First-principles data

Task: estimate the LDA result for TaLi7O6 [#146].
Answer: volume 8.9 Å³ per atom